DFT results

When Nb2V2Au3 (space group P3m1, No. 156) is calculated with DFT-PBEsol (remark: not the ground state), the volume is 16 Å³ per atom.
We ran DFT-r2SCAN on CsKAgSb (space group P21/m, No. 11) ((001) biaxial strain, ε = -3.6%) and found that its energy relative to the unstrained cell is 5.157 meV/atom and its mean in-plane stress, positive in tension is -0.578 GPa.
When InAl3AsBi3 (space group R3m, No. 160) is calculated with rev-vdW-DF2, the formation energy is 0.0 eV per atom.
We ran PET-OMat-S (machine-learned potential) on Ti2AgAl3 (space group Cmmm) and found that its volume is 16 Å³ per atom.
We ran DFT-HSE06 on Ta2Co (space group I4/mcm, No. 140) ((001) biaxial strain, ε = -1%) (remark: without LO-TO splitting) and found that its highest zone-center phonon is 325 cm⁻¹.
When Cs2MgH4 (space group I4/mmm, No. 139) is calculated with DFT-PBEsol, the calculated band gap is 2.9 eV.
When HgGa2S2Se2 (space group C2, No. 5) (+4.5% shear, axes [100] and [010]) is calculated with DFT-HSE06, the calculated band gap is 2.1 eV.
When Cu3SeS (space group R3, No. 146) is calculated with DFT-r2SCAN, the density of states within about 0.4 eV of the Fermi level is 0.700 states/eV per atom, the highest zone-centre vibration of the computed cell is 268.8 cm⁻¹ and the energy of mixing from Cu3S2 and Cu3Se2 in the R32 structure is 4.749 meV/atom.
We ran DFT-PBEsol on Mo3Rh5 (space group Amm2, No. 38) and found that its lowest optical phonon at the zone centre (negative if imaginary) is 122.9 cm⁻¹, its electron-phonon coupling constant λ is 0.472 and its electrons' mean free path at 300 K is 4.612 nm.
We ran DFT-r2SCAN on BAlNP (space group Pmc21, No. 26) and found that its formation energy is -0.4 eV per atom.
When TaNbSi2C4 (space group P3m1) (-3% biaxial strain in the (10-10) plane) is calculated with DFT-r2SCAN, the volume is 12 Å³ per atom.
We ran MS0 on LiTaOsPb (space group F-43m, No. 216) and found that its electron effective mass is 0.46 electron masses.
When Ba2NF (space group R-3m, No. 166) is calculated with DFT-HSE06, the calculated band gap is 1.9 eV.
We ran DFT-PBEsol on YPd4CuGa2 (space group P4/mmm) and found that its lowest optical phonon at the zone centre (negative if imaginary) is 39.56 cm⁻¹.
When Mg2Cd4TeSSe4 (space group C2/m, No. 12) is calculated with DFT-HSE06, the volume is 23 Å³ per atom.
We ran DFT-HSE06 on Cd2HgZnTe4 (space group P3m1, No. 156) (+6.75% shear, axes [0001] and [11-20]) and found that its calculated band gap is 0.9 eV.